{"formula": "Sr3Zn2Sn4(110)", "sg": "No. 12", "case": "8.7 Å thin film", "xc": "r2SCAN+D3(BJ)-ATM", "work function [eV]": 3.20}
{"formula": "ScRhAu2(100)", "sg": "No. 119", "case": "8.1 Å thin film", "xc": "SG4", "work function [eV]": 4.11}
{"formula": "CrNi2(001)", "sg": "No. 139", "case": "5.3 Å thin film", "xc": "BLYP", "work function [eV]": 4.11}
{"formula": "Zr2PdGe2(100)", "sg": "No. 127", "case": "9.9 Å thin film", "xc": "DFT (r2SCAN)", "work function [eV]": 3.46}
{"formula": "Ta2W", "sg": "Cmcm", "case": "(110) surface, 9.4 Å film", "xc": "mBEEF", "work function [eV]": 3.73}
{"formula": "Mg3Si2(100)", "sg": "No. 96", "case": "7.8 Å thin film", "xc": "MS-PBEl", "work function [eV]": 3.74}
{"formula": "TiNb2Mo3(010)", "sg": "No. 35", "case": "6.8 Å thin film", "xc": "DFT (r2SCAN)", "work function [eV]": 4.67}
{"formula": "Ti4TaAl5", "sg": "P2/m", "case": "(110) surface, 10.3 Å film", "xc": "optB88-vdW", "work function [eV]": 4.00}